DFT results

With HISS, we obtain for interstitial H near the a-Al2O3/a-InGa3Zn2O8 interface (0.9 Å into the amorphous InGa3Zn2O8 from interface 1, bonded to 1 O at charge +1, bonded to 1 Ga + 1 Zn at charge -1) (remark: one site in one model; shallow levels aren't counted) a stable charge across the gap of amorphous InGa3Zn2O8 of 1 e.
Calculations on an O vacancy with added H near the interface of amorphous HfO2 on amorphous InGa3Zn2O8 (1.0 Å into the amorphous HfO2 from interface 1) with r2SCAN (remark: one site in one model; shallow levels aren't counted; the passivant doesn't stay bonded at the defect; includes a wider rearrangement of the stack) yield a stable charge across the gap of amorphous InGa3Zn2O8 of 3 e.